First-principles data

1. CuPt [P4/nmm]: PBEsol energy of formation -0.09 eV per atom
2. PtMn [R-3m]: PET-OMat-S (machine-learned potential) (remark: not the ground state; without LO-TO splitting) top optical phonon 339 cm⁻¹